[LDA] Cd2ZnTe3 (Cm, #8), silver atom occupying a zinc lattice site (AgZn), 1 out of 5: computed maximum gap around the Fermi energy = 0.619 eV, computed E_gap (HOMO-LUMO) = 0.000 eV
[HSEsol] CdHgSSe (R3m, #160): computed maximum gap around the Fermi energy = 0.732 eV, computed E_gap (HOMO-LUMO) = 0.732 eV
[PBEsol0] osmium monosilicide (OsSi) (R3, #146), neutral silicon antisite on the osmium site (SiOs) (13-fold site), biaxially strained by +1% in the (111) plane, cell of 32 atoms: computed maximum gap around the Fermi energy = 0.706 eV, computed E_gap (HOMO-LUMO) = 0.000 eV; vs experiment: undoped OsSi (cubic, P213): band gap 0.34 eV
[HSE] ScZnInO4 (R3m), Ga substituting for Zn, 1 in 4: computed maximum gap around the Fermi energy = 3.162 eV, computed E_gap (HOMO-LUMO) = 0.000 eV
[HSEsol] ScAlN2 (R-3m, #166), neutral oxygen in an interstitial position (O_{i}), 28-site supercell: computed maximum gap around the Fermi energy = 2.307 eV, computed E_gap (HOMO-LUMO) = 2.307 eV
[PBEsol+D3(BJ)] As2Sb2SeTe5 (Cm, #8), iodine atom occupying a tellurium lattice site (ITe) (site 3 of 5), 1 out of 15: computed maximum gap around the Fermi energy = 0.353 eV, computed E_gap (HOMO-LUMO) = 0.000 eV
[HSE] MnSe2O6 (P21/c, #14), antimony atom occupying a selenium lattice site (SbSe), 12.5% Sb substitution: computed maximum gap around the Fermi energy = 1.789 eV, computed E_gap (HOMO-LUMO) = 1.789 eV, net spin magnetic moment per cell = 11 μ_B, maximum local spin moment = 2.968 μ_B
[GGA-PBE] Ga3Al2P5 (Cm), neutral Ga-on-Al antisite (site 1 of 2), 30-atom cell (remark: doubtful): computed maximum gap around the Fermi energy = 1.556 eV